DFT results

| Crystal | Space group | Theory | G-modulus [GPa] | Young's modulus [GPa] | observed |
|---|---|---|---|---|---|
| MnAs4 | C2/m | DFT-r2SCAN | 29 | 69 | - |
| Pb2P2Se6 (lead selenohypodiphosphate) | P21/c | r2SCAN+rVV10 | 16 | 41 | - |
| SrTa2O11P2 | R-3m | DFT-r2SCAN | 59 | 146 | - |
| monticellite (CaMgSiO4) | Pnma | r2SCAN+rVV10 | 60 | 152 | shear modulus = 55.2 GPa (monticellite (olivine), single crystal, 298 K, isotropic average) |
| padmaite (PdBiSe) | - | DFT-r2SCAN | 31 | 83 | - |
| Ba2TaS4 | I4/mmm | r2SCAN+rVV10 | 36 | 92 | - |
| Nb3S5 | P1 | DFT-r2SCAN | 63 | 153 | - |
| Ti2Ni3Ir3 | P4mm | r2SCAN+rVV10 | 142 | 361 | - |
| ScMg2Rh3 | P-3m1 | DFT-r2SCAN | 65 | 168 | - |
| Sc2Mo3O12 | Pbcn | r2SCAN+U | 24 | 58 | - |
| Nb2TaB4 | Immm | DFT-PBEsol | 218 | 526 | - |
| Pr4SbSe3 | Cmmm | r2SCAN+rVV10 | 37 | 95 | - |